Simulation summary

According to r2SCAN+rVV10, 4H-SiC(000-1), with one H on each top C atom, after replacing 12.2 H per nm² by Br (0.98 nm² cell) (remark: a rebuilt layer, which a real surface needn't reach; on the hexagonally stacked one of this polytype's two terraces; this method missed its lab check on level shifts) has an E<sub>vac</sub>(modified) − E<sub>vac</sub>(unmodified), each relative to the potential deep in the slab of 2.33 eV. According to HSE06//r2SCAN+rVV10, GaN(10-10), bare before modification, with each of 4.1 N per nm² replaced by 3 F (in-plane supercell area: 0.99 nm2) has an E<sub>vac</sub>(modified) − E<sub>vac</sub>(unmodified), each relative to the potential deep in the slab of 2.73 eV.